Simulation summary

When AlIn$_3$Cu$_2$ (#42) is calculated with r2SCAN, the average bond length from In to its 15 closest atoms is 3.158 Å.